Simulation summary

the gas-phase dissociation ScCl3(C2H4) → ScCl2(C2H4) + Cl by r²SCAN-D4//ωB97X-D3(BJ) (remark: not checked against measurements) → bond dissociation energy at 0 K 4.42 eV
gas-phase dissociation TiCp(OMe)3 → Ti(OMe)3 + Cp by PBE0-D3(BJ)//ωB97X-D3(BJ) (remark: not checked against measurements) → bond dissociation energy at 0 K 2.89 eV
gas-phase dissociation SiH3(NEtMe) → SiH3 + NEtMe by ωB97M-V//ωB97X-D3(BJ) (remark: not checked against measurements) → bond dissociation energy at 0 K 3.80 eV
the gas-phase dissociation PbI3 → PbI2 + I by CCSD(T)//ωB97X-D3(BJ) (remark: not checked against measurements) → bond dissociation energy at 0 K 0.50 eV
cleavage of the GaH–O bond in gas-phase Ga(O)H by ωB97M-V//ωB97X-D3(BJ) (remark: not checked against measurements) → bond dissociation energy at 0 K 4.16 eV
the gas-phase dissociation FeCpCl(CO)2 → FeCp(CO)2 + Cl by ωB97M-V//ωB97X-D3(BJ) (remark: not checked against measurements) → bond dissociation energy at 0 K 3.08 eV
cleavage of the ZrI–Cl bond in gas-phase ZrClI by r²SCAN-D4//ωB97X-D3(BJ) (remark: not checked against measurements; a ground state's spin is unsure) → bond dissociation energy at 0 K 5.25 eV
gas-phase dissociation Ir(hfac)(CO)2 → Ir(CO)2 + hfac, hfac: hexafluoroacetylacetonato by PBE0-D3(BJ)//ωB97X-D3(BJ) (remark: not checked against measurements) → bond dissociation energy at 0 K 4.69 eV
gas-phase dissociation Si(O)MeF → SiOF + CH3 by B2GP-PLYP-D3(BJ)//ωB97X-D3(BJ) (remark: not checked against measurements) → bond dissociation energy at 0 K 3.70 eV
cleavage of the RhCl2–Cl bond in gas-phase RhCl3 by CCSD(T)//ωB97X-D3(BJ) (remark: not checked against measurements; a ground state's spin is unsure) → bond dissociation energy at 0 K 2.06 eV
the gas-phase dissociation HfCl(NH2)2 → Hf(NH2)2 + Cl by ωB97M-V//ωB97X-D3(BJ) (remark: not checked against measurements; the spin-orbit correction may lower a closed shell slightly too much) → bond dissociation energy at 0 K 5.15 eV
gas-phase dissociation C2HF3 → CF2=CH + F, parent molecule: trifluoroethylene by B2GP-PLYP-D3(BJ)//ωB97X-D3(BJ) (remark: not checked against measurements) → bond dissociation energy at 0 K 5.07 eV